First-principles data

ordered Hf0.5Zr0.5O2 (Pc), Ga replacing Hf adjacent to an interstitial H atom, polar orthorhombic phase, Hf and Zr in alternate (001) planes, charge -1, spin 1/2, about C1 symmetry, nucleus: O with 1 Hf at 1.98 Å and 1 Zr at 2.04 Å, 2.47 Å from the atom with the most spin
functional: r²SCAN on HSE06 geometries
remark: this charge is never the stable one
e²qQ/h for ¹⁷O: 1.20 MHz
net spin within the atom's Voronoi cell: 0.043 electrons

polar orthorhombic HfO2 (Pca21), Y replacing Hf adjacent to a vacant O site, charge 0, spin 1/2, on the O site with 3 Hf at a mean 2.10 Å, about C1 symmetry, nucleus: O with 3 Hf at 2.07 to 2.16 Å and 1 Y at 3.01 Å, 4.76 Å from the atom with the most spin
functional: r²SCAN on HSE06 geometries
remark: the electron may be partly the host's own; the sign means little, as η is near 1
e²qQ/h for ¹⁷O: 1.24 MHz

monoclinic ZrO2, Al replacing Zr adjacent to La replacing Zr, charge -1, spin 1/2, about C1 symmetry, nucleus: O with 1 O at 2.12 Å and 3 Zr at 2.13 to 2.17 Å, 2.12 Å from the atom with the most spin
functional: r²SCAN on HSE06 geometries
remark: this charge is never the stable one
e²qQ/h for ¹⁷O: -6.12 MHz
net spin within the atom's Voronoi cell: 0.456 electrons

alpha-Al2O3 (R-3c), N replacing O adjacent to Si replacing Al, charge +1, spin 1/2, about C1 symmetry, nucleus: O with 4 Al at 1.85 to 2.02 Å, 2.69 Å from the atom with the most spin
functional: r²SCAN on HSE06 geometries
e²qQ/h for ¹⁷O: 2.29 MHz
net spin within the atom's Voronoi cell: 0.035 electrons